Computed values

| formula | space group | functional | result |
|---|---|---|---|
| kieserite-type ZnSeO4·H2O | - | DFT (r2SCAN) | field gradient Vzz (Zn) 3.52 ×10²¹ V/m²; field gradient's asymmetry (Zn) 0.15; quadrupole coupling size (Zn) 10.4 MHz; highest NQR line (Zn) 3.10 MHz; field gradient Vzz (H) 3.10 ×10²¹ V/m²; field gradient's asymmetry (H) 0.08 |
| ScInS3 | Cmc21 | r2SCAN+rVV10 | field gradient Vzz (Sc) -0.45 ×10²¹ V/m²; field gradient's asymmetry (Sc) 0.96; quadrupole coupling size (Sc) 2.41 MHz; highest NQR line (Sc) 0.465 MHz; field gradient Vzz (In) 10.3 ×10²¹ V/m²; field gradient's asymmetry (In) 0.48 |
| CuMgZnF6 | P42nm | r2SCAN+U | field gradient Vzz (Cu) 31.2 ×10²¹ V/m²; field gradient's asymmetry (Cu) 0.20; quadrupole coupling size (Cu) 166 MHz; highest NQR line (Cu) 83.5 MHz; field gradient Vzz (Mg) -1.21 ×10²¹ V/m²; field gradient's asymmetry (Mg) 0.74 |
| AsTeSe4 | C2/m | r2SCAN+rVV10 | field gradient Vzz (As) 2.55 ×10²¹ V/m²; field gradient's asymmetry (As) 0.26; quadrupole coupling size (As) 19.2 MHz; highest NQR line (As) 9.70 MHz; field gradient Vzz (Te) 6.49 ×10²¹ V/m²; field gradient's asymmetry (Te) 0.00 |
| orthorhombic La2AgInSe5 | Pnma | r2SCAN+rVV10 | field gradient Vzz (Ag) 8.59 ×10²¹ V/m²; field gradient's asymmetry (Ag) 0.64; field gradient Vzz (In) -7.92 ×10²¹ V/m²; field gradient's asymmetry (In) 0.71; quadrupole coupling size (In) 148 MHz; highest NQR line (In) 23.6 MHz |
| tetragonal Ca5PdPt2 | I4/mcm | DFT (r2SCAN) | field gradient Vzz (Pd) -1.89 ×10²¹ V/m²; field gradient's asymmetry (Pd) 0.00; quadrupole coupling size (Pd) 30.2 MHz; highest NQR line (Pd) 9.07 MHz |
| trigonal Ba3Pd2Ag2Zn4 | P-3m1 | DFT (r2SCAN) | field gradient Vzz (Pd) 5.74 ×10²¹ V/m²; field gradient's asymmetry (Pd) 0.00; quadrupole coupling size (Pd) 91.6 MHz; highest NQR line (Pd) 27.5 MHz; field gradient Vzz (Ag) 4.77 ×10²¹ V/m²; field gradient's asymmetry (Ag) 0.00 |
| Y3AgGa3 | C2/m | DFT (r2SCAN) | field gradient Vzz (Ag) 6.96 ×10²¹ V/m²; field gradient's asymmetry (Ag) 0.09 |